Calculated properties

CH3CH2I* → C2H5* + I* on Rh(111) precovered with 3.0 CH2CHCH2/nm², slab area 1.01 × 10⁻¹⁴ cm² per cell / r2SCAN+rVV10//rev-vdW-DF2 (remark: the same calculation in rev-vdW-DF2 missed its lab check on clean surfaces' barriers; any barrier to entering the layer is left out; the slab's lower magnetic state isn't used) / transition-state level on the energy profile, with the gas-phase reactant as zero -0.76 eV
surface reaction HCOOH* → HCO* + OH* on Ir(111) precovered with 1.9 (EtCp)/nm², slab area 1.61 × 10⁻¹⁴ cm² per cell / r2SCAN+rVV10//rev-vdW-DF2 (remark: the same calculation in rev-vdW-DF2 missed its lab check on clean surfaces' barriers; any barrier to entering the layer is left out) / transition-state level on the energy profile, with the gas-phase reactant as zero -0.59 eV
dissociation of adsorbed MoOF4 into adsorbed MoOF3 and F on F-precovered Mo(110) (10.7 F atoms per nm²), slab area 1.12 × 10⁻¹⁴ cm² per cell / r2SCAN+rVV10//rev-vdW-DF2 (remark: the same calculation in rev-vdW-DF2 missed its lab check on clean surfaces' barriers; the layer has a lower arrangement that the search missed; the layer rearranges into a higher form than its reference, and a lower one may exist) / transition-state level on the energy profile, with the gas-phase reactant as zero -2.87 eV / coverage-induced shift of the transition-state energy from its clean-surface value, both relative to the gas phase 1.23 eV
the reaction Ru(tmm)(CO)3* → Ru(CO)3* + tmm* on Ru(10-15) precovered with 8.9 O per nm², 1.69 nm² cell, tmm: trimethylenemethane / RPBE//rev-vdW-DF2 (remark: the layer has a lower arrangement that the search missed; the layer rearranges into a higher form than its reference, and a lower one may exist; the search may have missed a lower arrangement of the layer) / transition-state level on the energy profile, with the gas-phase reactant as zero 0.87 eV